Computed values

We ran WC on Zn₃MgSe₄ (P4̄3m) and found that its calculated band gap Eg is 1.42 eV.

When the (110) face of RhNb (P4/mmm) (film 10.0 angstroms in thickness) is calculated with optB88-vdW, the density of states N(E) averaged over approximately EF ± 0.2 eV is 1.006 states/eV per atom.